Simulation summary

| Formula | Space group | Case | Method | Shortest B–Se separation, defect charge +1 [Å] | B dopant offset from the lattice site at q = +1 [Å] | Shortest B–Se separation, defect charge -1 [Å] | B dopant offset from the lattice site at q = -1 [Å] |
|---|---|---|---|---|---|---|---|
| MgZn3Se4 | P-43m | B on Zn's site, an ordered alloy | DD-RSH-CAM | 2.11 | 0.03 | 2.07 | 1.26 |